1. a CuInP2S6-type monolayer of CuInP2Se6, at +2% biaxial strain, in a form with the mobile ion in the middle plane, moved towards the other metal, on the polar form's lattice: r2SCAN+rVV10 (remark: not checked against measurements) energy difference ΔE vs. the polar structure 114.57 meV per 10-atom cell
2. CuLaP2S6 monolayer isostructural with monolayer CuInP2S6, search in a 1×2 supercell, lowest structure kept, polar-phase lattice, SG P21: r2SCAN+rVV10 (remark: not checked against measurements; only roughly relaxed, and may have returned to the polar or another known form) energy difference ΔE vs. the polar structure -157.00 meV per 10-atom cell, magnitude of the electrostatic potential step across it 0.00 V, vertical centre-to-centre distance between the highest and lowest atoms 4.74 Å
3. CuBiP2Se6 monolayer isostructural with monolayer CuInP2S6, with the ferroelectric distortion removed, cell fully relaxed: DFT-PBEsol (remark: not checked against measurements) energy difference ΔE vs. the polar structure 53.35 meV per 10-atom cell